H/Si0.5Ge0.5(100)-(2×1) at a coverage of one H on each dimer atom, etch step (*GeH)(*Si)2SiH + H2O2(g) → (*Si)2SiH(OH) + *GeH(OH) (H2O2 breaking the Si-Ge dimer bond), reacting Si initially bonded to H (1.49 Å), Si (2.35 Å), Si (2.36 Å) and Ge (2.46 Å), breaking the 2.46 Å bond, cell area 1.22 nm² / r2SCAN+rVV10 (remark: its k-points omit Γ, so the gap may be too wide; one random arrangement of the alloy) / calculated band gap of the thin slab before the reaction step, including surface states: 1.68 eV / calculated thin-slab band gap including surface states after the reaction step and removal of any gaseous product: 1.71 eV
β-Si3N4(0001) slab capped with 6.0 NH2/nm² and 6.0 NH/nm², etch step (*N)2(*NH)SiF + HF(g) + H2O(g) → (*N)2SiF2···*NH2 + H2O(g) (HF adding across the Si-N back bond (to *NH), with H2O as the proton's relay; biaxially strained by -2%), simulation cell of 1.44 nm² / HSE06-D3(BJ)//r2SCAN+rVV10 (remark: other bonds change too) / calculated thin-slab band gap including surface states after the reaction step and removal of any gaseous product: 4.26 eV / highest occupied eigenvalue of the reacted slab, referenced to the vacuum level, with no gas-phase products present: -5.03 eV / lowest unoccupied eigenvalue of the reacted slab, referenced to the vacuum level, with no gas-phase products present: -0.76 eV
Ge(110), with one H on each top Ge atom, etch step (*Ge)Ge(OH)3 + H2O(g) + NH3(g) → *GeH + Ge(OH)4(g) + NH3(g) (H2O breaking the last Ge-Ge back bond, with NH3 as the proton's relay; once the site has reacted with 2 H2O), 1.36 nm² cell / HSE06-D3(BJ)//r2SCAN+rVV10 (remark: its k-points omit Γ, so the gap may be too wide) / calculated band gap of the thin slab before the reaction step, including surface states: 2.11 eV / energy of the highest occupied state of the initial slab, referenced to vacuum: -5.07 eV / pre-reaction lowest unoccupied energy level of the slab with respect to vacuum: -2.96 eV
H-terminated Si(100)-(2×1) with one H per dimer atom, reaction Si-H* + Ge2H6 → Si-GeH3* + GeH4 (ligand exchange on a hydrogen-ended surface; GeH3 = germyl), in-plane supercell area of 1.18 nm² / r2SCAN+rVV10 (remark: its k-points omit Γ, so the gap may be too wide) / calculated thin-slab band gap including surface states before the reaction: 1.69 eV / calculated energy gap of the thin slab including surface states at the reaction's saddle point: 1.64 eV / calculated thin-slab band gap including surface states after the reaction and removal of any gaseous product: 1.70 eV
OH-terminated α-cristobalite SiO2(101) with 4.9 OH nm⁻² as single silanols, reaction O-B(OMe)2* + H2O → O-B(OH)(OMe)* + MeOH (co-reactant's ligand exchange; following O-H* + B(OMe)3 → O-B(OMe)2* + MeOH; the grafted B is bonded to one O of the surface), in-plane supercell area of 1.63 nm² / HSE06-D3(BJ)//r2SCAN+rVV10 / calculated thin-slab band gap including surface states before the reaction: 7.12 eV / energy of the slab's highest occupied state with respect to vacuum prior to reaction: -8.23 eV / lowest unoccupied energy level of the starting slab with respect to vacuum: -1.10 eV / calculated energy gap of the thin slab including surface states at the reaction's saddle point: 6.55 eV / calculated thin-slab band gap including surface states after the reaction and removal of any gaseous product: 7.14 eV / E_HOMO (slab, vs. vacuum, after reaction, any gas product removed): -8.61 eV